Simulation summary

compound	symmetry	case	theory	result
tantalum vanadium silicide (TaV2Si6)	C222	at 2.5 GPa	DFT (r2SCAN)	longest center-to-vertex distance in the Ta coordination polyhedron 2.692 angstrom; relative volume variation -1.290 %
tantalum selenide (TaSe5)	Cmcm	(100)-plane biaxial strain: -1%	r²SCAN+D3(BJ)	longest center-to-vertex distance in the Ta coordination polyhedron 2.674 angstrom; relative change in the (100) interplanar spacing 0.412 %
M-type LuTaO4	C2/c	+1% biaxial strain in the (100) plane	hybrid DFT (HSE06)	longest center-to-vertex distance in the Ta coordination polyhedron 1.944 angstrom; relative change in the (100) interplanar spacing -0.643 %
monoclinic TaTe2	C2/m	at 4.5 GPa	r²SCAN+D3(BJ)	longest center-to-vertex distance in the Ta coordination polyhedron 2.865 angstrom; relative volume variation -8.238 %